Computed values

According to PET-OMat-S (machine-learned potential), V3Mn2Fe (P4/mmm) has a formation energy from the elements of -0.26 eV atom⁻¹.